Computed values

compound, system, method, remark, result
OH-terminated amorphous SiO2 (4.1 OH nm⁻²), "reaction O-H* + Ru(EtCp)2 → O-Ru(EtCp)* + EtCpH (Ru(EtCp)2 = bis(ethylcyclopentadienyl)ruthenium) at a full inhibitor layer of phenol (bound by phenol + OH* → C6H5O* + H2O; 4.1 per nm²), less one molecule per cell,, 1.45 nm² supercell", rev-vdW-DF2//r²SCAN+rVV10, "not checked against measurements; from a constrained structure, not a true saddle; one patch of a glass that a learned potential made; the slab has a lower form", energy of the transition state with respect to the separated reactants 5.28 eV; transition-state energy relative to the adsorbed state 6.06 eV
(2×2)-O/Ru(0001) with 1/4 ML of O at hcp sites, "reaction HfCp(NMe2)3 → C11H22HfN3* + H* (by C-H scission, on the surface's metal atoms; HfCp(NMe2)3 = (cyclopentadienyl)tris(dimethylamido)hafnium), 1.01 nm² supercell, gas pressure 10 Pa", transition-state theory on rev-vdW-DF2//r²SCAN+rVV10, this method missed its lab check on sticking probabilities; assumes that the H is carried off; crowded by its periodic images; the adsorbed molecule has a nearly broken bond; with estimated vibrations, "log10 of the site-normalised net rate (s⁻¹) at 150 °C, parallel reactions not considered 4.1; log10 of the site-normalised net rate (s⁻¹) at 250 °C, parallel reactions not considered 4.1; log10 of the site-normalised net rate (s⁻¹) at 350 °C, parallel reactions not considered 4.0; log10 of the site-normalised net rate (s⁻¹) at 450 °C, parallel reactions not considered 4.0"
clean W(110) surface, "reaction [C2H5O]* + HfCl4 → Cl* + [C2H5O]HfCl3 at a full inhibitor layer of ethanol (bound by EtOH → C2H5O* + ½ H2; 6.7 per nm²), less one molecule per cell,, 1.48 nm² supercell, gas pressure 10 Pa", transition-state theory on rev-vdW-DF2//r²SCAN+rVV10, "not checked against measurements; from a constrained structure, not a true saddle; the reference layer relaxed to a lower form; the top may be a constrained point on the way into the layer; with estimated vibrations", "log10 of the first-order rate constant for reaction of the adsorbed species, in s⁻¹, at 250 °C 0.1"
Si(100)(2×1) saturated with one NH2/H pair per dimer (all NH2 on one side of the row), "reaction N-H* + MoOCl4 → N-MoOCl3* + HCl, 1.18 nm² supercell, gas pressure 10 Pa", transition-state theory on rev-vdW-DF2//r²SCAN+rVV10, not checked against measurements; the adsorbed by-product has given its proton to another atom, "Ea for desorption of the gaseous product (Arrhenius, 250 °C) 1.03 eV; log10(k_des/s⁻¹) of the gaseous product at 250 °C 7.1"